Pt5Ge2(100) surface (C2/c, #15) (slab thickness = 10.7 Å) was studied in HISS, where its density of states within about 0.2 eV of the Fermi level equals 0.286 states/eV per atom. Within r2SCAN meta-GGA, PdTe5 (P2/m, #10) is found to have a formation energy of -0.14 eV per atom. Within MGGAC, a neutral In-on-P antisite (site 5 of 5) in In2Al6P5As3 (P3m1) (48-atom cell) is found to have a largest spin moment on one atom of 0.427 μB. TaNb5Ru6(001) surface (Immm, #71) (slab thickness = 12.6 Å) was studied in r²SCAN+SOC, where its density of states within about 0.2 eV of the Fermi level equals 0.829 states/eV per atom. The (100) surface of Cd5OS4 (I-4m2) (8.1 Å film) was studied in DFT-LDA (remark: doubtful: the cells may differ in a second way, such as a distortion that only some of them made, so their differences needn't come from the stated change), where its electron affinity equals 4.86 eV. Mg3Ga (P-6m2, #187) was studied in HISS (remark: doubtful), where its mean Fermi velocity equals 10.11 10⁵ m/s. Within HSE06 hybrid DFT, Sr2Pd2Ag(100) surface (P4/mbm, #127) (slab thickness = 11.1 Å) is found to have a density of states within about 0.2 eV of the Fermi level of 0.321 states/eV per atom. Ru substituting for Ge in Hf3Ge2 (P4/mbm) (1 in 12) was studied in DFT (PBEsol), where its density of states within about 0.4 eV of the Fermi level equals 0.686 states/eV per atom.